Compound, Case, Theory, Result
reactant complex of the gas-phase abstraction ScCp2Cl + H → ScCp2 + HCl, S = 1/2, ωB97X-D3(BJ), Sc-Cl internuclear distance for the bond broken in going from reactants to products 2.45 Å; MBO(Sc–Cl) for the bond broken during the reaction 0.79; H-Cl bond distance (bond that forms during the reaction) 1.95 Å; MBO(H–Cl) for the bond formed during the reaction 0.24
gas-phase ligand exchange ScCp2Cl + Al(CH3)3 → Sc(CH3)Cp2 + Al(CH3)2Cl, -, ωB97X-D3(BJ), length of the reacting Sc–Cl bond in the first reactant 2.37 Å; Mayer bond order in reactant 1 of the Sc–Cl bond involved in the reaction 1.00; Hirshfeld atomic charge on scandium in reactant 1 0.44 e; Al–C interatomic distance for the bond undergoing reaction in the second reactant 1.96 Å; second-reactant Mayer bond order for the Al–C bond that undergoes reaction 1.05; Hirshfeld charge at the Al center of the second reactant 0.59 e